Simulation summary

We ran r2SCAN on CeNi5Ge3 (space group Cmcm) and found that its atomic volume is 14.7 Å³/atom.
When MgBeSe2 (space group I-42d) is calculated with HSE06, the atomic volume is 21.3 Å³/atom.